Calculated properties

Within SevenNet-0 (machine-learned potential), the (11-20) surface of La2ZnPtO6 (R-3) (5.7 Å film) is found to have a surface energy γ of 0.80 J m-2.
Within r²SCAN+D3(BJ), the (11-20) face of silver aluminum disulfide (R-3m) (thickness t = 12.3 Å) is found to have a VBM depth below vacuum of 6.06 eV.
Within HSE06+D3, a 2D form of ordered TlOCl0.5Br0.5 (Pmm2) (1 monolayer) (remark: doubtful) is found to have an E_vac − E_CBM of 6.13 eV.
Within SG4, the (010) face of ordered GaP0.2As0.6Sb0.2 (Cm) (thickness t = 8.1 Å) is found to have a VBM depth below vacuum of 4.81 eV.
The (100) face of NiNb8 (I4/mmm) (thickness t = 14.3 Å) was studied in r2SCAN, where its calculated electronic band gap equals 0.00 eV.
Within optPBE-vdW, Al-site In (site 2 of 2) in D022 niobium trialuminide (2.08% In doping) is found to have a DOS within ~0.4 eV of EF of 0.180 states/eV per atom.
Within r2SCAN, PdNiPt4Fe8 (Amm2) is found to have a DOS within ~0.4 eV of EF of 0.684 states/eV per atom, a spin polarization ratio near the Fermi energy of -38.20 % and a largest on-site spin moment of 3.018 Bohr magnetons.
CrZnPO5 (P-1) was studied in HSE06, where its calculated largest gap near EF equals 4.183 eV, its calculated energy gap between occupied and unoccupied states equals 4.183 eV and its largest on-site spin moment equals 2.527 Bohr magnetons.
Neutral Sn on the Sb site (site 2 of 3) in Sn2Ba2Sb3 (P-1) (28-atom supercell, referenced to the pure elements) was studied in PBEsol, where its E_form equals 0.13 eV.
Within PBEsol, Co-site Hf in beta-GaCo (1/16 substitution) is found to have a substitution energy E_sub of 1.23 eV.
Within r²SCAN+rVV10, a sheet of CoSeBr (Pmmn) (2 layers) is found to have a DOS within ~0.2 eV of EF of 0.225 states/eV per atom and a largest on-site spin moment of 0.202 Bohr magnetons.
Within PET-OMAD-S (machine-learned potential), Ga6Ag5Mg (C2/m) is found to have a bulk modulus K of 77 GPa.